r²SCAN run on orthorhombic Na2Li2AgCl5 in Immm, #71 finished: E_f = -1.8 eV per atom
G0W0 with spin-orbit coupling run on triclinic KNaBi4V2O12 in P1, #1 finished: calculated E_g = 4.4 eV
r2SCAN+U run on tetragonal SrRuO(O2)2 in P4/mcc, #124 finished: volumetric mass density = 5.24 g/cc, decomposition energy (negative if stable) = 56 meV atom⁻¹
r²SCAN run on orthorhombic Al4SiC4 in Pnma, #62 finished: E_f = -0.2 eV per atom
r2SCAN+U run on CuCo3O4 in C2/m finished: magnetization = 0.30 T, energy of the lowest non-ferromagnetic order relative to the ferromagnetic state = -83 meV per magnetic atom
HSE run on triclinic ZnCO3·5H2O in P-1, #2 finished: calculated E_g = 6.2 eV
r²SCAN run on tetragonal Mn2Ir3Al2 in I4/mmm, #139, (110) face finished: surface formation energy = 2.2 J/m²
r2SCAN+U+rVV10 run on Mn2NF3 in F-43m finished: magnetization M = 1.3 μB/atom
r2SCAN+U run on Ni3Cr4NbO12 in R3 finished: calculated minimum direct band gap = 0.20 eV
spin-polarised G0W0@HSE06 (with PBEsol+U's spin-orbit coupling added) run on monoclinic FeMo3O6 in Pc, #7, start: HSE06 finished: G0W0(HSE06) quasiparticle gap including SOC = 1.56 eV, exchange splitting of the conduction band minimum from G0W0 on top of HSE06 including spin-orbit coupling = 1.08 eV, onset of unoccupied d states measured from E_C (G0W0+SOC, HSE06 starting point) = 0.00 eV
r²SCAN run on hexagonal VCuSi in P-62m, #189 finished: magnetization M = 0.6 μB/atom
r²SCAN run on tetragonal TiW2Ni in P4/nmm, #129, no spin finished: volumetric mass density = 13.50 g/cc, cohesive energy (E_coh) = 6.50 eV per atom, DOS(E_F) = 0.518 per eV per atom